| compound | space group | functional | remark | net magnetization [μB per atom] |
|---|---|---|---|---|
| ZnCoSe2 | P3m1, #156 | r²SCAN | - | 0.00 |
| YMn8Al4 | I-4m2 | r²SCAN | - | 0.00 |
| Sc2Pb | I4/mmm, #139 | r²SCAN | - | 0.23 |
| RhTe3 | Pnnm, #58 | r²SCAN+rVV10 | - | 0.00 |
| Li2SiAs2 | Cc | r²SCAN | - | 0.00 |
| Li2BaGeSe4 | I-42m, #121 | PBE | - | 0.00 |
| Y4Cu3Ge5 | P-6m2, #187 | r²SCAN | - | 0.00 |
| Ta2NbS6 | P63/mcm, #193 | PBE | - | 0.00 |
| ZrSeS2 | Pm, #6 | r²SCAN+rVV10 | - | 0.00 |
| rhombohedral KIO3 | - | PBE | - | 0.00 |
| MnSiO4 | C2/m, #12 | r²SCAN+U | - | 0.00 |
| Cs2BiBS4 | C2/m, #12 | r²SCAN | - | 0.00 |
| Cs2CrI4 | Cmce, #64 | r²SCAN+rVV10 | the magnetic order is undecided | 0.57 |
| Ag4Sn3Se5 | R-3m, #166 | PBE | - | 0.00 |
| Mg3I2Cl4 | C2/m, #12 | r²SCAN+rVV10 | - | 0.00 |
| CrGeO3(OH) | Pm, #6 | r²SCAN+U | - | 0.00 |
| V3BC | Cmcm, #63 | r²SCAN | - | 0.03 |
| LiOsO2(OH)2 | Fdd2, #43 | r²SCAN | - | 0.00 |
| YCd2As | P4/mmm, #123 | r²SCAN | - | 0.00 |
| LaMgPd | P-62m | r²SCAN | - | 0.00 |
| NaMnFeF7 | C2/c, #15 | r²SCAN+U | - | 0.10 |
| GaO | P63/mmc, #194 | HSE06 | - | 0.00 |
| AgMg2AlS4 | I-4 | r²SCAN | - | 0.00 |
| Ba3Mg2Cd4Zn6 | I4/mmm, #139 | r²SCAN | - | 0.00 |
| K2Te | P63/mmc, #194 | r²SCAN | - | 0.00 |
| K2S3 | Cmc21, #36 | HSEsol | - | 0.00 |
| Mn3IrH | R-3m, #166 | r²SCAN | - | 0.00 |
| TiGa3 | Pm-3m, #221 | r²SCAN | - | 0.00 |
| RhRuTcO6 | P42nm | r²SCAN | - | 0.00 |
| Y2CuTiO6 | P21/m, #11 | r²SCAN+U | - | 0.00 |
| Rh2Bi3Sb3 | R-3 | PBE | - | 0.00 |
| BaAg2Si2 | I4/mmm | r²SCAN | - | 0.00 |